Simulation summary

RuFeTe4 (P2/m), Bi substituting for Te (3-fold site), 1 in 16 by r2SCAN+rVV10 => substitutional energy 0.92 eV
Rh4Zn3Sb (I4/mmm), Si substituting for Sb, 1 in 4 by MS1 (remark: doubtful: it includes the strain energy of another functional's geometry) => substitutional energy -0.84 eV
As₂Se₃ (C2/m), palladium atom occupying an arsenic lattice site (6-fold site), site fraction 1/12 by PET-OMat-S (machine-learned potential) (remark: doubtful: it includes the strain energy of another functional's geometry) => substitutional energy 0.10 eV
InAlTe₃ (R3m), germanium atom occupying an aluminum lattice site, site fraction 1/7 by r2SCAN+SOC (remark: doubtful: it includes the strain energy of another functional's geometry) => substitutional energy 0.49 eV